Computed values

1. double perovskite Ba2CdTeO6, (110) surface plane, slab thickness = 8.8 Å: HISS+SOC ionization potential (IP) 7.29 eV